IrRhZnAl (P4₂/mmc) was studied in PBEsol (remark: doubtful), where its electronic density of states near the Fermi level (within about 0.4 eV) equals 0.341 states/eV per atom.
BaPb3 (R-3m) (+1.6% biaxial strain in the (0001) plane) was studied in r2SCAN, where its electronic density of states near the Fermi level (within about 0.4 eV) equals 0.481 states/eV per atom, its E_strain equals 2.896 meV atom⁻¹ and its avg. in-plane stress (+ = tension) equals 0.927 GPa.
Pt3PdSe8 (R-3m) was studied in rev-vdW-DF2, where its electronic density of states near the Fermi level (within about 0.4 eV) equals 0.214 states/eV per atom.
ZrTiN₂ (C2) was studied in HSE06, where its electronic density of states near the Fermi level (within about 0.4 eV) equals 0.333 states/eV per atom.